DFT results

| compound | space group | case | functional | remark | ionization potential [eV] | measured |
|---|---|---|---|---|---|---|
| BiSbTe3 | - | two-dimensional (2D) nanosheet | optB88-vdW | - | 5.44 | - |
| LiC | Immm | (010) surface, 7.2-Å-thick slab | GGA-PBEsol | - | 6.16 | - |
| ordered HgSe0.5Te0.5 | P3m1 | (11-20) surface, 6.6-Å-thick slab | PBE+D3(BJ) | - | 5.21 | - |
| NaSb | P21/c | (001) surface, 11.2 Å film | GGA-PBEsol | - | 3.25 | - |
| BN | P-6m2 | two-dimensional (2D) nanosheet, 3-layer stack | DFT-LDA | - | 6.04 | - |
| cubic SrF2 | Fm-3m | (111) surface, 6.7-Å-thick slab | GGA-PBEsol | - | 7.73 | SrF2 (Fm-3m): ionisation energy = 10.96 eV (printed as work function, counted from valence band top) |
| BP | - | two-dimensional (2D) nanosheet | GGA-PBEsol | - | 5.16 | - |
| Sb2S3 | C2/m | sheet, 1 layer | revPBE+D3(BJ) | - | 6.23 | - |
| BaCl2 | - | (110)-oriented film, ≈10 Å thick, Ba → Pb substitution at the outermost Ba sites | HSE06@PBE | - | 7.80 | - |
| InCl | Cmcm | (001) surface, 6.7-Å-thick slab | GGA-PBEsol | - | 5.16 | - |
| ordered MoS1.5Te0.5 | Cm | two-dimensional (2D) nanosheet, 1 monolayer | PBE+D3(BJ) | - | 5.32 | - |
| HfZrO4 | Pmmn | (010) surface, 3.6 Å film | GGA-PBEsol | - | 6.28 | - |
| Ca2NH | P-3m1 | (10-10) surface, 9.0-Å-thick slab | HSE06@PBE | - | 3.25 | - |
| Mg3SSeTe | P3m1 | (11-20) surface, 4.3-Å-thick slab | r2SCAN meta-GGA | - | 6.42 | - |
| CdGeN2 | - | (11-20)-oriented film, approximately 8 Å thick, indexed in the ordered unit cell, with Hg on the outermost Cd sites | HSEsol | - | 6.02 | - |
| ordered ZrSe1.5S1.5 | Pm | two-dimensional (2D) nanosheet, 2-layer stack | PBE+D3(BJ) | doubtful | 5.21 | - |